Q: What does transition-state theory on optB88-vdW//r²SCAN+rVV10 (no better than guessing on published processes) give for the initial uptake of RuO4 with no inhibitor on bare tetragonal W2N(001), of the β-Mo2N type versus amorphous SiO2 with 4.1 OH per nm² (10 Pa precursor partial pressure) (remark: r2SCAN+rVV10 missed its lab check on sticking probabilities; first steps on ideal surfaces, not a film's selectivity; one patch of a glass that a learned potential made; the limits are for a further step that takes 1 s or no time; the slab has a lower form; this approach missed its lab check on selectivity; uptake on W2N(001) may be too high)?
A: The lower bound of log10 of the W<sub>2</sub>N(001)-to-SiO<sub>2</sub> uptake-rate ratio at 150 °C is 10.1, the lower bound of log10 of the W<sub>2</sub>N(001)-to-SiO<sub>2</sub> uptake-rate ratio at 250 °C is 9.0, the lower bound of log10 of the W<sub>2</sub>N(001)-to-SiO<sub>2</sub> uptake-rate ratio at 350 °C is 8.2, the upper-bound log10 uptake-rate ratio W<sub>2</sub>N(001)/SiO<sub>2</sub> at 150 °C is 22.2, the upper-bound log10 uptake-rate ratio W<sub>2</sub>N(001)/SiO<sub>2</sub> at 250 °C is 21.1 and the upper-bound log10 uptake-rate ratio W<sub>2</sub>N(001)/SiO<sub>2</sub> at 350 °C is 20.3.